DFT results

HSE06 on r²SCAN geometries gives an O atom (bonded to 1 In and 2 Ga at 1.86 to 2.12 Å) in non-crystalline In–Ga–Zn oxide with [In]:[Ga]:[Zn] = 2:2:1 (non-defective cell, melt-quench realization 8) (remark: such values missed their lab check; a learned potential made the glass) a ¹⁷O quadrupole coupling constant (C_Q) of 4.69 MHz.